formula & space group & system & method & remark & pair association energy (negative favors association) [eV] \\
\hline
In$_{8}$RuP$_{6}$As$_{3}$ & Cm & middle pair & SevenNet-0 (machine-learned potential) & - & -0.108 \\
Mg$_{4}$Zn$_{2}$O$_{5}$Cl & Cm & close pair & MACE-MPA-0 (machine-learned potential) & doubtful: the cells may differ in a second way, such as a distortion that only some of them made, so their differences needn't come from the stated change & -2.619 \\
Bi$_{7}$Sb & R$\bar{3}$m & far pair & r2SCAN & doubtful: the cell, or its vacuum, may be too small for this result & -0.005 \\
Sn2Pt2SbS7 & Cm & close pair & MACE-MPA-0+D3(BJ) (machine-learned potential) & - & 1.077 \\